Computed values

Crystal & Space group & Case & Method & Remark & Result \\
\hline
Y3Ge7 & Cmmm & +1.2% equibiaxial strain in (001) & PET-OMat-S (machine-learned potential) & - & mean atomic volume 21.2 Å3/atom \\
Sc6YGaN8 & C2 & - & rSCAN & doubtful: it includes the strain energy of another functional's geometry & formation energy per atom -1.88 eV/atom \\
PtZn7 & Fm-3m & - & LDA & - & electronic density of states near the Fermi level (within about 0.2 eV) 0.238 states/eV per atom \\
Cr2GaC MAX phase & - & -1% equibiaxial strain in (0001) & optPBE-vdW & - & mean atomic volume 11.1 Å3/atom \\
VWO4 & Pmn21 & - & PBEsol & - & a-axis lattice constant 2.790 angstrom; b 9.719 angstrom; c lattice constant 4.939 angstrom; density ρ 7.408 g/cc; mean NN distance 1.926 angstrom \\
FeRu3Al12 & Amm2 & -2.25% equibiaxial strain in (001) & SG4 & - & calculated E_g 0.00 eV \\
CaCdCu4O6 & P21/m & - & SevenNet-l3i5 (machine-learned potential) & - & formation energy per atom -1.03 eV/atom \\
MoPd8 & I4/mmm & +1.5% biaxial strain in the (001) plane, other dimensions held & HSE06 & - & calculated E_g 0.00 eV \\